DFT results

When an O atom (in a molecule with no bond to the surface; bonded to C and Hf; accepting an H bond from O) of intact adsorbed Hf(MeCp)2Me(OMe) on non-crystalline SiO2 carrying 4.1 OH per nm² of surface (0.69 nm⁻² coverage) is calculated with HSE06 ΔSCF on r²SCAN+rVV10 geometries (remark: its lab check passed, but had no case like this; one small patch, and a learned potential made the glass; the surface is metastable, as it has a lower form), the E_B(O 1s) (adsorbate-free surface E_vac = 0, calibrated to one experimental line) is 537.01 eV and the ΔE_B(O 1s) relative to the substrate line is -1.16 eV.
We ran HSE06 ΔSCF on r²SCAN+rVV10 geometries on a surface O atom (bonded to H and 2 Al, and to Hf of the adsorbate; donating an H bond to O; 1.3 Å below the adsorbate-free surface's top heavy atom) beside intact adsorbed HfBr4 on non-crystalline Al2O3 carrying 7.2 OH per nm² of surface (0.90 nm⁻² coverage) (remark: its lab check passed, but had no case like this; one small patch, and a learned potential made the glass; the surface is metastable, as it has a lower form; a bond of the surface opens) and found that its E_B(O 1s) (adsorbate-free surface E_vac = 0, calibrated to one experimental line) is 537.29 eV and its ΔE_B(O 1s) relative to the substrate line is 1.30 eV.